DFT results

- clean (111) surface of copper, 1-hexene adsorbed, 0.88 nm² supercell: r2SCAN+rVV10 closest C···Cu contact, C of the molecule to Cu of the surface 2.31 Å, net charge of the adsorbed molecule by Bader charge analysis -0.02 e